| Formula | Symmetry | Functional | E_VBM − E_VBM(opposite spin) [eV] | Energy of the other spin channel's band edge above the conduction band minimum [eV] |
|---|---|---|---|---|
| triclinic Li₆Rh₂O₇ | P-1, #2 | r2SCAN | 0.25 | 1.44 |
| rhombohedral Eu₆NpO₁₂ | R-3, #148 | r2SCAN | 1.16 | 1.62 |